First-principles data

TASK on r2SCAN geometries gives the P42/mnm phase of SnO2 in which molybdenum substitutes for 2.08% of the tin atoms (5.7×10²⁰ dopants per cm³) (periodic dopants in the neutral charge state, lattice vectors of the r2SCAN-relaxed undoped host, spin-orbit effects omitted) (remark: not checked against measurements) a band velocity relative to the undoped band's (corrected for the array's band folding, conduction band, at the level that one electron per dopant would reach) of 0.98, a spectral weight kept by the unfolded band (conduction band, at the level that one electron per dopant would reach) of 97 %, a share of the band on Mo (conduction band, at the level that one electron per dopant would reach) of 0.3 % and a share of the band on the replaced atom before doping (conduction band, at the level that one electron per dopant would reach) of 1.2 %.
HSE06 on r2SCAN geometries gives heavily B-doped Si3Ge (P-4m2) with 2.08% substitution on the Si sublattice (7.5×10²⁰ cm⁻³) (ordered alloy, periodic array of neutral dopants, site beside 4 Si, at the undoped r2SCAN lattice, site symmetry -42m, no spin-orbit coupling) (remark: not checked against measurements; another form is close in energy, and other methods may prefer it) a band velocity relative to the undoped band's (corrected for the array's band folding, at the Fermi surface) of 1.01, a spectral weight kept by the unfolded band (at the Fermi surface) of 99 %, a share of the band on B (at the Fermi surface) of 1.9 % and a share of the band on the replaced atom before doping (at the Fermi surface) of 1.3 %.
TASK on r2SCAN geometries gives SnO2 (P42/mnm) with Mo on 4.17% of the Sn sites (1.1×10²¹ cm⁻³) (periodic array of neutral dopants, at the undoped r2SCAN lattice, no spin-orbit coupling) (remark: not checked against measurements) a band velocity relative to the undoped band's (corrected for the array's band folding, conduction band, at the level that one electron per dopant would reach) of 0.94, a spectral weight kept by the unfolded band (conduction band, at the level that one electron per dopant would reach) of 95 %, a share of the band on Mo (conduction band, at the level that one electron per dopant would reach) of 0.7 % and a share of the band on the replaced atom before doping (conduction band, at the level that one electron per dopant would reach) of 2.3 %.
r2SCAN predicts that the F-43m InP host with carbon incorporated at 3.12% of the phosphorus lattice positions (6.1×10²⁰ cm⁻³) (periodic impurity array (q = 0), undoped r2SCAN+rVV10 latt. params., w/o SOC) (remark: not checked against measurements) has a band velocity relative to the undoped band's (corrected for the array's band folding, at the Fermi surface) of 0.97, a spectral weight kept by the unfolded band (at the Fermi surface) of 98 %, a share of the band on C (at the Fermi surface) of 2.7 % and a share of the band on the replaced atom before doping (at the Fermi surface) of 2.3 %.